DFT results

HSE06 run on bixbyite indium oxide, copper interstitial migration, path: the lowest for long-range travel, charge +2 (remark: a rival form or path lies close; the supercell may bias an open shell's anisotropy; not checked against measurements) finished: slope of the migration barrier with tensile biaxial strain in the (001) plane (minimum over orientations) = -68 meV/%, slope of the migration barrier with tensile biaxial strain in the (001) plane (maximum over orientations) = -38 meV/%, slope of the migration barrier with tensile strain under uniaxial stress along [110] (minimum over orientations) = -41 meV/%, slope of the migration barrier with tensile strain under uniaxial stress along [110] (maximum over orientations) = -3 meV/%
HSE06 run on 4H-silicon carbide, germanium–vacancy pair moving on the silicon sublattice, path: the lowest for long-range travel within one plane, charge -2 (remark: a rival form or path lies close; the pair may not be bound; the supercell may bias an open shell's anisotropy; not checked against measurements) finished: slope of the migration barrier with tensile biaxial strain in the (001) plane = 44 meV/%, slope of the migration barrier with tensile strain under uniaxial stress along [100] (minimum over orientations) = -72 meV/%, slope of the migration barrier with tensile strain under uniaxial stress along [100] (maximum over orientations) = 179 meV/%
HSE06 run on HfZrO4 (space group Pc), Ti migration by the interstitial mechanism, an ordered alloy, path: the lowest for long-range travel along one line, charge +2 (remark: depends on the cell's size; a change of spin could lower the barrier; a rival form or path lies close; the supercell may bias an open shell's anisotropy; not checked against measurements) finished: slope of the migration barrier with tensile biaxial strain in the (001) plane = -100 meV/%, slope of the migration barrier with tensile strain under uniaxial stress along [100] = -66 meV/%
HSE06 run on monoclinic hafnium oxide (space group P21/c, #14), cobalt interstitial migration, path: the lowest for long-range travel within one plane, charge 0 (remark: a rival form or path lies close; the supercell may bias an open shell's anisotropy; not checked against measurements) finished: slope of the migration barrier with tensile biaxial strain in the (001) plane = -115 meV/%, slope of the migration barrier with tensile strain under uniaxial stress along [100] = -39 meV/%